Computed values

Q: What does r2SCAN give for Ru4FeIr4 (I4/mmm, No. 139)?
A: The net magnetic moment μ is 0.21 Bohr magnetons per atom.

Q: What does PBEsol give for Ca2IrZn6 (P-3m1)?
A: The average volume per atom is 17.4 Å³/atom.

Task: estimate the GW (G0W0@r2SCAN) result for CdZn3Te4 (P1, No. 1).
Answer: calculated widest DOS gap near the Fermi level E_F 1.992 eV and calculated energy gap between occupied and unoccupied states 1.992 eV

Q: What does HSE06 give for La2In (Pnma, No. 62)?
A: The N(E) within ~0.4 eV of E_F is 0.884 states/eV per atom.

Q: What does LDA give for gallium substituting for cobalt (Ga_Co) (12-fold site) in Co2Al5 (P6_3/mmc, No. 194) (on 1 of 8 sublattice sites)?
A: The N(E) within ~0.4 eV of E_F is 0.356 states/eV per atom.

Task: estimate the PBEsol result for ZrRhGa (P-62m) (remark: doubtful: the cell's symmetry or starting geometry may have kept it from a lower structure).
Answer: N(E) within ~0.4 eV of E_F 0.577 states/eV per atom

Task: estimate the r2SCAN result for gallium substituting for germanium (Ga_Ge) (site 4 of 7) in Ge13C (I-4m2, No. 119) (on 1 of 26 sublattice sites).
Answer: unit cell dimension a 3.891 angstrom, c lattice constant 39.02 angstrom, avg. dopant–NN distance (4 neighbors) 2.423 angstrom and atomic volume change ΔΩ/Ω_0 -0.044 %

Task: estimate the r2SCAN result for Cu4In3Sn3BiSb (Pm, No. 6).
Answer: N(E) within ~0.4 eV of E_F 0.351 states/eV per atom and alloy formation enthalpy from the R3m parent compounds Cu4In3Sn3Sb2 and Cu4In3Sn3Bi2 -0.581 meV/atom

Q: What does MS-PBEl give for the (001) face of YbAu3 (Pmmn, No. 59) (t_film = 5.2 Å) (remark: doubtful: the cells may differ in a second way, such as a distortion that only some of them made, so their differences needn't come from the stated change)?
A: The work function Φ is 4.50 eV.

Task: estimate the mBEEF result for manganese substituting for ruthenium (Mn_Ru) in Ba3Ru2NiO9 (P-3m1, No. 164) (on 1 of 4 sublattice sites) (remark: not the ground state; doubtful: it includes the strain energy of another functional's geometry).
Answer: substitution energy E_sub -1.59 eV

Task: estimate the PBEsol result for the (10-10) face of BaCu2In (P6_3/mmc, No. 194) (t_film = 11.7 Å) (remark: doubtful).
Answer: N(E) within ~0.2 eV of E_F 0.607 states/eV per atom

Task: estimate the HISS result for the (110) surface of Fe5PtPd4 (P4/mmm) (7.6 Å film) (remark: doubtful: the run may have ended in a false, metastable or unconverged electronic or spin state).
Answer: N(E) within ~0.2 eV of E_F 0.244 states/eV per atom, electron spin polarization in an energy window around E_F -14.41 % and maximum local spin moment 3.624 μ_B

Task: estimate the PET-OMat-S (machine-learned potential) result for the (101) surface of WMo4Si3 (I4/mcm) (6.6 Å film).
Answer: surface energy σ 2.30 J m⁻²

Task: estimate the OFR2 result for the (110) face of HfPdCu (P4/mmm, No. 123) (t_film = 4.7 Å) (remark: doubtful: it includes the strain energy of another functional's geometry).
Answer: surface energy σ 1.68 J m⁻²

Q: What does HISS give for Bi substituting for Te in Ag2HgGeS3Te (Cm) (1 in 4)?
A: The calculated widest DOS gap near the Fermi level E_F is 0.942 eV, the calculated energy gap between occupied and unoccupied states is 0.942 eV, the net spin magnetisation per cell is 1 μ_B and the maximum local spin moment is 0.303 μ_B.

Q: What does HISS give for iron substituting for tungsten (Fe_W) in TiNbWAl5 (P4/mmm, No. 123) (on 1 of 4 sublattice sites)?
A: The N(E) within ~0.4 eV of E_F is 0.270 states/eV per atom, the electron spin polarization in an energy window around E_F is 1.98 %, the net spin magnetisation per cell is 4.941 μ_B and the maximum local spin moment is 3.391 μ_B.